First-principles data

According to rev-vdW-DF2, AlBr adsorbed on Mo(111) (remark: this method missed its lab check on binding energies; some starts fell apart, so it may be short-lived) has a harmonic free energy of adsorption at 10 Pa and 200 °C of -2.42 eV, a harmonic free energy of adsorption at 10 Pa and 300 °C of -2.18 eV and a harmonic free energy of adsorption at 10 Pa and 400 °C of -1.94 eV.
According to r2SCAN+rVV10//rev-vdW-DF2, cyclo[CH2CH2CH2CH2CHCH] on the Si termination of tetragonal MoSi2(112) (remark: the same calculation in rev-vdW-DF2 missed its lab check on binding energies) has a harmonic free energy of adsorption at 10 Pa and 200 °C of -0.07 eV, a harmonic free energy of adsorption at 10 Pa and 300 °C of 0.21 eV and a harmonic free energy of adsorption at 10 Pa and 400 °C of 0.49 eV.
At the optB88-vdW//rev-vdW-DF2 level, adsorbed CH3CH2CH2CH3 on Ru(10-11) (remark: the same calculation in rev-vdW-DF2 missed its lab check on binding energies) shows a harmonic free energy of adsorption at 10 Pa and 200 °C of 0.47 eV, a harmonic free energy of adsorption at 10 Pa and 300 °C of 0.70 eV and a harmonic free energy of adsorption at 10 Pa and 400 °C of 0.93 eV.